First-principles data

Sc₄Nb₄SnGe₃ (I4mm) / AM05 (remark: doubtful: it includes the strain energy of another functional's geometry) / ScNbGe–ScNbSn mixing energy (P4/nmm endmembers as reference): 15.74 meV/atom